DFT results

When the (10-2) surface of SbAs<sub>3</sub>Se<sub>6</sub> in No. 11 is calculated with band alignment (HSE06, as a correction to r²SCAN+rVV10) (remark: about 0.4 eV less on a face of like energy), the margin for making hydrogen at pH 7 by HSE06 is -0.07 eV.
We ran band alignment (HSE06, as a correction to r²SCAN+rVV10) on the (001) surface of GeAsSe in Pnna and found that its margin for making hydrogen at pH 7 by HSE06 is 0.11 eV, its margin for making oxygen at pH 7 by HSE06 is 0.64 eV and its limiting margin for splitting neutral water by HSE06 at the most stable face is 0.11 eV.
We ran band alignment (HSE06, as a correction to r²SCAN+rVV10) on the (100) surface of BeLi<sub>2</sub>GeSe<sub>4</sub> in No. 82 (against: water) (remark: a learned potential puts a cut that couldn't be used 0.05 J/m² lower) and found that its margin for making hydrogen at pH 7 by HSE06 is 0.13 eV, its margin for making oxygen at pH 7 by HSE06 is 1.48 eV and its limiting margin for splitting neutral water by HSE06 at the most stable face is 0.13 eV.
When the (001) surface of Ag2WS4 in I-42m (against: water) is calculated with band alignment (HSE06, as a correction to r²SCAN+rVV10), the margin for making hydrogen at pH 7 by HSE06 is -0.23 eV, the margin for making oxygen at pH 7 by HSE06 is 0.96 eV and the limiting margin for splitting neutral water by HSE06 at the most stable face is -0.23 eV.
When the (11-1) surface of Al<sub>2</sub>MgTeSe<sub>3</sub> in No. 8 (against: water) is calculated with band alignment (HSE06, as a correction to r²SCAN+rVV10) (remark: about 0.9 eV more on a face of like energy), the margin for making hydrogen at pH 7 by HSE06 is 0.09 eV.
We ran band alignment (HSE06, as a correction to r²SCAN+rVV10) on the (100) surface of KInS2 in I4/mcm (against: water) and found that its margin for making hydrogen at pH 7 by HSE06 is 0.66 eV, its margin for making oxygen at pH 7 by HSE06 is 1.49 eV and its limiting margin for splitting neutral water by HSE06 is 0.66 eV.
When the (130) surface of InMgLiTe<sub>3</sub> in No. 20 (against: water) is calculated with band alignment (HSE06, as a correction to r²SCAN+rVV10), the margin for making hydrogen at pH 7 by HSE06 is 0.50 eV, the margin for making oxygen at pH 7 by HSE06 is 0.86 eV and the limiting margin for splitting neutral water by HSE06 at the most stable face is 0.50 eV.
When the (100) surface of Ti<sub>2</sub>Au<sub>2</sub>AgNaO<sub>6</sub> in No. 12 (against: water) is calculated with band alignment (HSE06, as a correction to r²SCAN), the margin for making hydrogen at pH 7 by HSE06 is 0.55 eV, the margin for making oxygen at pH 7 by HSE06 is 0.21 eV and the limiting margin for splitting neutral water by HSE06 is 0.21 eV.